Calculated properties

Compound, Symmetry, Functional, Result
Hf2CuSi2, P4/mbm, "r2SCAN, intrinsic part, bands filled at 300 K", "spin Hall conductivity (r2SCAN) -591 ħ/e S/cm; unconventional spin Hall conductivity (r²SCAN, spin polarisation along the spin flow) 42 ħ/e S/cm"
GeNbTe6, Pm, "r2SCAN, intrinsic part, bands filled at 300 K", "spin Hall conductivity (r2SCAN) 184 ħ/e S/cm; unconventional spin Hall conductivity (r²SCAN, spin polarisation along the spin flow) 265 ħ/e S/cm"
LiAu3Sn4, P63mc, "r2SCAN, intrinsic part, bands filled at 300 K", spin Hall conductivity (r2SCAN) 381 ħ/e S/cm
MgAg5, Cmmm, "r2SCAN, intrinsic part, bands filled at 300 K", "spin Hall conductivity (r2SCAN) 99 ħ/e S/cm; unconventional spin Hall conductivity (r²SCAN, spin polarisation along the spin flow) 49 ħ/e S/cm"
YPo3, Cmcm, "r2SCAN, intrinsic part, bands filled at 300 K", "spin Hall conductivity (r2SCAN) 265 ħ/e S/cm; unconventional spin Hall conductivity (r²SCAN, spin polarisation along the spin flow) 130 ħ/e S/cm"
LuPdGa, Pnma, "r2SCAN, intrinsic part, bands filled at 300 K", spin Hall conductivity (r2SCAN) 273 ħ/e S/cm
Sb3OTe3, P63/m, "r2SCAN, intrinsic part, bands filled at 300 K", spin Hall conductivity (r2SCAN) 151 ħ/e S/cm
Cu6ZnAl3, P21/m, "r2SCAN, intrinsic part, bands filled at 300 K", spin Hall conductivity (r2SCAN) 95 ħ/e S/cm
LaIr2Zn4, P42/mnm, "r2SCAN, intrinsic part, bands filled at 300 K", spin Hall conductivity (r2SCAN) 595 ħ/e S/cm
NbSn, P63/mmc, "r2SCAN, intrinsic part, bands filled at 300 K", "spin Hall conductivity (r2SCAN) -265 ħ/e S/cm; unconventional spin Hall conductivity (r²SCAN, spin polarisation along the spin flow) 2 ħ/e S/cm"